Simulation summary

| compound | space group | theory | theoretical least direct gap by G0W0 with spin-orbit coupling [eV] | theoretical excess of the least direct gap over the band gap by G0W0 with spin-orbit coupling [eV] |
|---|---|---|---|---|
| LiBC | P63/mmc | G0W0 from r²SCAN | 2.05 | 0.34 |
| BeZnGaAlSbAsTe2 | R3m, #160 | G0W0 from r²SCAN (with r²SCAN's spin-orbit coupling added) | 1.41 | 0.00 |
| MgHgZn2Te4 | I-4, #82 | G0W0 from r²SCAN (with r²SCAN's spin-orbit coupling added) | 1.76 | 0.00 |
| BeCN2 | Cmc2_1, #36 | G0W0 from r²SCAN | 3.97 | 1.55 |
| ZnInGaON2 | Cc, #9 | G0W0 from r²SCAN (with r²SCAN's spin-orbit coupling added) | 2.03 | 0.00 |
| Th3SbN3 | P4_2/mnm, #136 | G0W0 from r²SCAN (with r²SCAN's spin-orbit coupling added) | 1.52 | 0.44 |
| SnO2 | Pbcn | G0W0 from r²SCAN (with r²SCAN's spin-orbit coupling added) | 3.59 | 0.00 |
| Cd3(BO3)2 | Pnnm | G0W0 from r²SCAN (with r²SCAN's spin-orbit coupling added) | 3.84 | 0.00 |